Calculated properties

NaCl-type Al0.67Sc0.33N with Ga substituting 25% of the cations, cell and ions relaxed to zero stress, single Al20Sc16Ga12N48 SQS cell by r²SCAN+rVV10 => volume per cation 19.22 Å^3
wurtzite AlN with Zn on 16.7% of the cation sites and Zr on 16.7% of the cation sites, (0001) film at -3% biaxial strain, one quasi-random Al32Zn8Zr8N48 cell by r²SCAN+rVV10 => volume per cation 21.94 Å^3, c/a lattice parameter ratio 1.662, average internal parameter u 0.3756, average in-plane stress (positive = tensile, negative = compressive) -11.3 GPa